Simulation summary

At the r²SCAN level, Ca3Y3Sn4 (Amm2, orthorhombic) shows a N(EF) including spin-orbit coupling of 0.51 per eV per atom.

According to r²SCAN, Ta3W (Pm-3n, cubic) has a N(EF) including spin-orbit coupling of 1.25 per eV per atom and a spin-orbit-corrected cohesive energy E_coh of 7.52 eV/atom.

At the r²SCAN level, Pd8SbP2 (C2/m, monoclinic) shows a N(EF) including spin-orbit coupling of 0.32 per eV per atom.

According to r²SCAN, Y4Ir2In5 (P2/m, monoclinic) has a N(EF) including spin-orbit coupling of 0.61 per eV per atom.